Simulation summary

SevenNet-l3i5 (machine-learned potential) predicts that orthorhombic NbSi₆Ta₂ (C222, #21) has a compression modulus of 180 GPa. Experiment gives bulk GaP (sphalerite, F-43m) a smallest direct gap of 2.9 eV. PBEsol predicts that the (110) surface of zinc-blende GaP (F-43m) (7.8 Å film) has a calculated minimum direct band gap of 1.824 eV. PBEsol gives the orthorhombic Bi₂Ca₂OSr₂(100) surface (Imm2, #44) (9.6 Å slab) an electron affinity of 2.70 eV. PBE gives a neutral vacant oxygen site (Va_O) (6-fold site) in rhombohedral Al₂LaO₆Y (R32, #155) (periodic cell with 40 atoms) a calculated widest DOS gap near the Fermi level E_F of 2.356 eV and a calculated ε(lowest unoccupied) − ε(highest occupied) of 1.681 eV.